DFT results

Compound	Symmetry	Case	Method	Lattice constant a [angstrom]	Unit cell dimension b [angstrom]	c-axis length [angstrom]	ρ_calc [g cm⁻³]	Average distance from each atom to its closest neighbor [angstrom]
SnAg₂Se₂Te	Cmc2₁	P = 0.5 GPa	DFT-PBEsol	12.69	7.492	7.168	6.042	2.585